[DFT (r2SCAN)] tetragonal Ba₃Ni₂O₆ in I4/mmm, No. 139: formation energy = -2.05 eV atom⁻¹
[DFT (r2SCAN)] rhombohedral LiCrSe₂ in R3̄m, No. 166: formation energy = -1.10 eV atom⁻¹
[hybrid DFT (HSE06)] MgCdZnSe3 in Imm2: formation energy = -1.01 eV atom⁻¹
[PET-OMat-S (machine-learned potential)] hexagonal MnPt₃ in P6₃/mmc, No. 194: formation energy = -0.32 eV atom⁻¹
[PET-OMat-S (machine-learned potential)] tetragonal La₅Cu₄Zn in P4/mmm, No. 123: formation energy = -0.17 eV atom⁻¹
[DFT (r2SCAN)] RuRh4Al5 in P4/mmm: formation energy = -1.11 eV atom⁻¹
[SevenNet-0 (machine-learned potential)] Ca2ScCuO6 in Fm-3m: formation energy = -2.06 eV atom⁻¹
[DFT (PBEsol)] trigonal Ti₆NO in P3̄1c, No. 163: formation energy = -1.27 eV atom⁻¹